According to hybrid DFT (HSE06), the (001) Ba<sub>2</sub>La<sub>2</sub>Se<sub>5</sub> surface [#64] (top layer half a plane of Ba<sub>2</sub>Se, then LaSe<sub>2</sub>, from the bulk band edges) has a CBM depth below vacuum of 2.33 eV.
At the DFT (r2SCAN) level, the (221) surface of SrAlB3O7 [Cmme] (ending in half a plane of O over half a plane of O and BO, from the bulk band edges) shows a CBM depth below vacuum of 1.54 eV.
According to DFT (r2SCAN), the (010) ordered Ba<sub>1.5</sub>Ca<sub>0.5</sub>Sn surface [#72] (top layer Ba, then Sn, from the bulk band edges) has a CBM depth below vacuum of 1.68 eV.
At the r2SCAN+rVV10 level, the (001) FeS<sub>6</sub>F<sub>2</sub> surface [#2] (top layer F, then Fe, from the bulk band edges) shows a CBM depth below vacuum of 4.17 eV.
According to DFT (r2SCAN), the (100) KNH<sub>2</sub>SO<sub>3</sub> surface [#57] (top layer K, then N, from the bulk band edges) has a CBM depth below vacuum of 0.13 eV.
According to r2SCAN+rVV10, the (10-17) SbSiSe<sub>3</sub> surface [#148] (top layer Se, then Se (out of SiSe), Si (out of SiSe), SbSe and Se, from the bulk band edges) has a CBM depth below vacuum of 4.36 eV.
According to r2SCAN+U, the (010) Ca<sub>2</sub>ScMoO<sub>6</sub> surface [#14] (top layer O, then O and Ca, from the bulk band edges) has a CBM depth below vacuum of 4.05 eV.
At the DFT (r2SCAN) level, the (010) BiNbO<sub>4</sub> surface [#52] (top layer half a plane of Bi, then O, from the bulk band edges) shows a CBM depth below vacuum of 1.87 eV.